According to DFT (PBEsol), TlHGeF₆ [No. 1] (with the lattice vectors of TlHSnF₆) has a lowest optical phonon at the zone centre (negative if imaginary) of 31.17 cm⁻¹, a mean electronic relative permittivity of 2.183 and a long-wavelength refractive index (mean over directions) of 1.478.
At the r2SCAN meta-GGA level, tetragonal SrRuO₃ [No. 140] (uniaxial strain ε = +2% along [001]) shows a lowest optical phonon at the zone centre (negative if imaginary) of 26.90 cm⁻¹.
According to HSE06 hybrid DFT, HfTiMoNi [No. 216] has a lowest optical phonon at the zone centre (negative if imaginary) of 167.6 cm⁻¹.
According to DFT (PBEsol), TiNb₆In [No. 200] has a lowest optical phonon at the zone centre (negative if imaginary) of 98.19 cm⁻¹.
At the r2SCAN meta-GGA level, La₂Rh [No. 166] shows a lowest optical phonon at the zone centre (negative if imaginary) of 61.88 cm⁻¹.
At the DFT-LDA level, Sc₂IrCu [No. 225] shows a lowest optical phonon at the zone centre (negative if imaginary) of 117.4 cm⁻¹.
According to PET-MAD-S 1.6 (machine-learned potential), Ag3Al [Cmmm] has a lowest optical phonon at the zone centre (negative if imaginary) of 27.88 cm⁻¹.
At the DFT-LDA level, BiN₂F₅ [No. 71] (+3.6% shear, axes [010] and [100]) (remark: doubtful: it relaxed to a cell whose proportions differ from the given one's by over 8%) shows a lowest optical phonon at the zone centre (negative if imaginary) of -66.79 cm⁻¹.
At the DFT (PBEsol) level, ordered CdBeS₁.₅Se₀.₅ [No. 38] (at 7.5 GPa) shows a lowest optical phonon at the zone centre (negative if imaginary) of 38.11 cm⁻¹, a mean electronic relative permittivity of 6.398 and a long-wavelength refractive index (mean over directions) of 2.529.
At the HSEsol level, SiC [No. 156] (+1.5% biaxial strain parallel to (112̄0)) shows a lowest optical phonon at the zone centre (negative if imaginary) of 168.8 cm⁻¹.
According to r2SCAN meta-GGA, MgZr3O [Pm-3m] has a lowest optical phonon at the zone centre (negative if imaginary) of -88.81 cm⁻¹.
At the PET-OMat-S (machine-learned potential) level, BaAg₂GaSn [No. 44] shows a lowest optical phonon at the zone centre (negative if imaginary) of 35.94 cm⁻¹.